- Ni4AlLiSe8 (I-4m2), neutral selenium monovacancy (next to 1 Al and 3 Ni), 28-atom cell: AM05 electronic density of states near the Fermi level (within about 0.4 eV) 0.642 states/eV per atom
- WSTe (Pm): optB88-vdW cell volume per atom 23.2 Å³ per atom